Calculations on a Ge dangling bond (backed by three O) near the interface of GeO2 on Ge(110) (2.0 Å into the amorphous GeO2 from interface 2, total charge 0, reaction: Ge• + H2 → Ge-H + H) with HISS (remark: one path at one site in one model; not checked against measurements) yield an energy of the initial state relative to the neutral dangling bond alone and H2 in the gas of 0.01 eV, an energy of the transition state relative to the neutral dangling bond alone and H2 in the gas of 1.04 eV, an energy of the final state relative to the neutral dangling bond alone and H2 in the gas of 0.95 eV and a reaction energy from separated reactants to separated products of 0.93 eV.